DFT results

With r²SCAN, we obtain for tetragonal Ag$_2$CaF$_8$Zr (I$\bar{4}$) a gap slope with pressure of -17.8 meV/GPa, a theoretical gap slope with log volume of 1.29 eV, a theoretical least direct gap slope with log volume of 1.29 eV and a hydrostatic bulk modulus of 72.6 GPa. With r2SCAN+rVV10, we obtain for tetragonal Cl$_5$Fr$_2$NbO (I4mm) a gap slope with pressure of -65.3 meV/GPa, a theoretical gap slope with log volume of 0.98 eV, a theoretical least direct gap slope with log volume of 0.94 eV and a hydrostatic bulk modulus of 15.0 GPa. Calculations on orthorhombic MgP$_2$ (Pna2$_1$) with r²SCAN yield a gap slope with pressure of -17.9 meV/GPa, a theoretical gap slope with log volume of 1.05 eV, a theoretical least direct gap slope with log volume of 0.87 eV and a hydrostatic bulk modulus of 58.6 GPa. Calculations on monoclinic F$_5$Mn$_3$O (C2/m) with r2SCAN+U yield a gap slope with pressure of -0.3 meV/GPa, a theoretical gap slope with log volume of 0.04 eV, a theoretical least direct gap slope with log volume of -0.56 eV, a log moment slope with log volume of 0.13 and a hydrostatic bulk modulus of 109 GPa. Calculations on tetragonal As$_4$HgMgSn$_2$ (I$\bar{4}$) with r2SCAN+rVV10 yield a gap slope with pressure of 86.6 meV/GPa, a theoretical gap slope with log volume of -4.88 eV, a theoretical least direct gap slope with log volume of -4.88 eV and a hydrostatic bulk modulus of 56.4 GPa. Calculations on monoclinic C$_4$H$_6$O$_4$ (P2$_1$/c) with r2SCAN+rVV10 yield a gap slope with pressure of -6.6 meV/GPa, a theoretical gap slope with log volume of 0.12 eV, a theoretical least direct gap slope with log volume of 0.10 eV and a hydrostatic bulk modulus of 17.7 GPa. Calculations on monoclinic Na$_2$Nb$_4$O$_{11}$ (Cc) with r²SCAN yield a gap slope with pressure of -4.3 meV/GPa, a theoretical gap slope with log volume of 0.54 eV and a hydrostatic bulk modulus of 125 GPa. With r²SCAN, we obtain for orthorhombic Mg$_3$N$_3$V (Cmcm) a gap slope with pressure of -13.2 meV/GPa, a theoretical gap slope with log volume of 1.60 eV, a theoretical least direct gap slope with log volume of 1.62 eV and a hydrostatic bulk modulus of 121 GPa. Calculations on orthorhombic BaCl$_4$Zn (Pnna) with r2SCAN+rVV10 yield a gap slope with pressure of 51.9 meV/GPa, a theoretical gap slope with log volume of -1.37 eV, a theoretical least direct gap slope with log volume of -1.37 eV and a hydrostatic bulk modulus of 26.4 GPa. Calculations on triclinic F$_{19}$O$_5$V$_6$ (P1) with r2SCAN+U+rVV10 yield a gap slope with pressure of -8.1 meV/GPa, a theoretical gap slope with log volume of 0.21 eV, a theoretical least direct gap slope with log volume of 0.21 eV and a hydrostatic bulk modulus of 25.4 GPa. Calculations on monoclinic Cu$_2$Ge$_4$O$_{13}$Sc$_2$ (P2$_1$/m) with r²SCAN yield a gap slope with pressure of -1.1 meV/GPa, a theoretical gap slope with log volume of 0.09 eV, a theoretical least direct gap slope with log volume of -0.13 eV, a log moment slope with log volume of -0.07 and a hydrostatic bulk modulus of 76.7 GPa. With r²SCAN, we obtain for monoclinic HO$_5$Rb$_5$Si (C2/m) a gap slope with pressure of 185 meV/GPa, a theoretical gap slope with log volume of -6.03 eV, a theoretical least direct gap slope with log volume of -5.80 eV and a hydrostatic bulk modulus of 32.6 GPa. Calculations on orthorhombic NaSi$_2$O$_4$(OH)·H$_2$O (Fdd2) with r²SCAN yield a gap slope with pressure of 89.2 meV/GPa, a theoretical gap slope with log volume of -3.95 eV, a theoretical least direct gap slope with log volume of -4.14 eV and a hydrostatic bulk modulus of 44.3 GPa. Calculations on triclinic C$_7$H$_8$O$_2$S (P$\bar{1}$) with r2SCAN+rVV10 yield a gap slope with pressure of -128 meV/GPa, a theoretical gap slope with log volume of 1.69 eV, a theoretical least direct gap slope with log volume of 1.70 eV and a hydrostatic bulk modulus of 13.1 GPa. Calculations on Sr4MnTaO8 (Cmmm) with r2SCAN+U yield a gap slope with pressure of -14.5 meV/GPa, a theoretical gap slope with log volume of 1.85 eV, a theoretical least direct gap slope with log volume of 1.85 eV, a log moment slope with log volume of 0.16 and a hydrostatic bulk modulus of 128 GPa. With r²SCAN, we obtain for cubic Na$_3$S$_4$Sb a gap slope with pressure of -32.6 meV/GPa, a theoretical gap slope with log volume of 0.81 eV, a theoretical least direct gap slope with log volume of 0.81 eV and a hydrostatic bulk modulus of 24.8 GPa.